formula & space group & method & remark & heat of formation [eV/atom] \\
\hline
CdTiCo6C2 & P4/mmm & PBE & doubtful: it includes the strain energy of another functional's geometry & -0.11 \\
Cd1 O4 Si1 Zn1 & Imma & PBEsol & - & -1.76 \\